Simulation summary

At the rev-vdW-DF2 level, the band of the symmetric C-H stretch of CH3 bonded to N (2 modes per cell) at the reacting site after the step O-H* + SiMe2(NMe2)2 → O-SiMe2(NMe2)* + HNMe2 on HfO₂(1̄11) (monoclinic, hydroxylated, terminal OH 2.3/nm², bridging OH 2.3/nm²) (1.3 nm² surface cell) (remark: such values missed their lab check in r2SCAN+rVV10; the product may have lower forms) shows an ω_harm (intensity-weighted mean) of 2912 cm^-1.
At the r2SCAN meta-GGA level, a N interstitial in diamond (carbon) (charge +1, C2 but nearly C2v symmetry, local vibrational mode: the 3rd highest of 3) shows a harmonic vibrational wavenumber of 1412 cm^-1 and a ν̃_harm (¹⁴N → ¹⁵N at the defect's N) of 1393 cm^-1.
According to DFT (PBEsol), the band of the antisymmetric N-H stretch of weakly hydrogen-bonded NH2 bonded to Si (4 modes per cell) at the reacting site before the step N-MoF5* + NH3 → N-MoF4(NH2)* + HF (earlier: MoF6 binds at N-H and loses F as HF; one surface proton had also moved) on β-Si3N4(0001) with 6.0 NH2 and 6.0 NH per nm² (1.5 nm² cell) (remark: such values missed their lab check in r2SCAN+rVV10) has an ω_harm (intensity-weighted mean) of 3514 cm^-1.
At the r2SCAN+rVV10 level, the band of the antisymmetric C-H stretch of CH3 bonded to N (2 modes per cell) at the reacting site before the step NMe2* + H* → HNMe2 (earlier: HNMe2 dissociates at a bond to H) on bare Ru(0001) (1.0 nm² cell) (remark: such values missed their lab check in r2SCAN+rVV10) shows an ω_harm (intensity-weighted mean) of 3036 cm^-1, an anharmonic wavenumber estimated from a Morse potential of 2886 cm^-1 and a vibrational wavenumber in the harmonic approximation with hydrogen exchanged for deuterium of 2251 cm^-1.